According to PBE, BaSrSi<sub>2</sub>N<sub>4</sub> [Cmc2<sub>1</sub>, orthorhombic] (remark: doubtful: it includes the strain energy of another functional's geometry) has a ΔE<sub>mix</sub> vs. Cmce BaSiN<sub>2</sub> and Cmce SrSiN<sub>2</sub> of 11.16 meV per atom.

At the revPBE+D3(BJ) level, BaSr<sub>3</sub>Si<sub>4</sub>N<sub>8</sub> [Cm, monoclinic] (remark: doubtful: it includes the strain energy of another functional's geometry) shows a ΔE<sub>mix</sub> vs. Cmce BaSiN<sub>2</sub> and Cmce SrSiN<sub>2</sub> of 10.15 meV per atom.